Calculated properties

DFT-r2SCAN gives cubic CoNi$_7$ (Fm-3m) a bulk modulus B$_0$ of 213 GPa. SevenNet-0 (machine-learned potential) gives orthorhombic ZnNiO$_2$ (Pmmm) a bulk modulus B$_0$ of 179 GPa. DFT-HSE06 gives ZnLaYAl (F-43m) a bulk modulus B$_0$ of 57 GPa. DFT-PBEsol gives Re7Os (P-6m2) a bulk modulus B$_0$ of 408 GPa.